Calculated properties

- Mo1 Ta3 in Pmma, #51: r2SCAN average Ta Bader charge 0.21 e, average Mo Bader charge -0.62 e
- Gd1 P2 Rb1 S6 in P-1, #2: r2SCAN+rVV10 average Rb Bader charge 0.83 e, average Gd Bader charge 1.97 e, average P Bader charge 1.36 e, average S Bader charge -0.92 e
- Cl9 Cs1 Rb2 Sb2 in P-3m1, #164: r2SCAN+rVV10 average Cs Bader charge 0.89 e, average Rb Bader charge 0.90 e, average Sb Bader charge 1.67 e, average Cl Bader charge -0.67 e
- Mg5 Zn6 in Cmmm, #65: r2SCAN average Mg Bader charge 1.51 e, average Zn Bader charge -1.25 e
- C14H20CoN10O8 in P-1, #2: r2SCAN+rVV10 average Co Bader charge 1.47 e, average C Bader charge 1.00 e, average O Bader charge -1.28 e, average N Bader charge -1.31 e, average H Bader charge 0.40 e
- Pd2AgZn2 in P4/mbm: r2SCAN average Pd Bader charge -0.45 e, average Ag Bader charge 0.07 e, average Zn Bader charge 0.42 e
- Ti4Se5S in C2/m: r2SCAN average Ti Bader charge 1.61 e, average Se Bader charge -0.96 e, average S Bader charge -1.66 e
- At1 Li4 N1 in Pbcm, #57: r2SCAN average Li Bader charge 0.87 e, average N Bader charge -2.52 e, average At Bader charge -0.95 e
- La3CuSiS7 in P63: r2SCAN average La Bader charge 1.94 e, average Cu Bader charge 0.40 e, average Si Bader charge 2.71 e, average S Bader charge -1.28 e
- KCmTe4 in P4/nbm: r2SCAN+rVV10 average K Bader charge 0.80 e, ⟨q_Bader⟩(Cm) 1.60 e, average Te Bader charge -0.60 e
- CaSiN2 in P21/c: r2SCAN average Ca Bader charge 1.53 e, average Si Bader charge 3.15 e, average N Bader charge -2.34 e
- In3 Ir1 Sr1 in Pnma, #62: r2SCAN average Sr Bader charge 1.34 e, average Ir Bader charge -1.46 e, average In Bader charge 0.04 e
- Cu1 Ni2 Rh3 in C2/c, #15: r2SCAN average Ni Bader charge 0.17 e, average Rh Bader charge -0.16 e, average Cu Bader charge 0.14 e
- As2 Cl1 Cu1 in R3m, #160: r2SCAN+rVV10 average Cu Bader charge 0.62 e, average As Bader charge 0.00 e, average Cl Bader charge -0.61 e
- Eu1 Ge2 O7 Sc1 in C2, #5: r2SCAN average Eu Bader charge 2.17 e, average Sc Bader charge 2.17 e, average Ge Bader charge 2.49 e, average O Bader charge -1.33 e
- Ag4 Mg5 in I4/mmm, #139: r2SCAN average Mg Bader charge 1.23 e, average Ag Bader charge -1.53 e
- Mg6Ni2In in Immm: r2SCAN average Mg Bader charge 1.40 e, average Ni Bader charge -2.95 e, average In Bader charge -2.52 e
- Cs2KLaCl6 in P21/c: r2SCAN+rVV10 average Cs Bader charge 0.88 e, average K Bader charge 0.85 e, average La Bader charge 2.11 e, average Cl Bader charge -0.79 e
- Ba4 Nb3 O12 in P6_3mc, #186: r2SCAN average Ba Bader charge 1.62 e, average Nb Bader charge 2.78 e, average O Bader charge -1.24 e
- B1 Cs1 S4 Th1 in P2_1/m, #11: r2SCAN+rVV10 average Cs Bader charge 0.83 e, average Th Bader charge 2.37 e, average B Bader charge 1.56 e, average S Bader charge -1.19 e
- Cu2 Pt2 Ti1 in C2/m, #12: r2SCAN average Ti Bader charge 1.60 e, average Pt Bader charge -0.87 e, average Cu Bader charge 0.06 e
- O8 Sr1 Te2 U1 in C2/m, #12: r2SCAN+rVV10 average Sr Bader charge 1.69 e, average U Bader charge 3.04 e, average Te Bader charge 2.37 e, average O Bader charge -1.19 e
- Ga1 Hf4 Sb1 in P4/mcc, #124: r2SCAN average Hf Bader charge 0.77 e, average Ga Bader charge -1.66 e, average Sb Bader charge -1.42 e
- Ce2 S5 Th1 in Pnma, #62: r2SCAN average Ce Bader charge 1.91 e, average Th Bader charge 2.37 e, average S Bader charge -1.24 e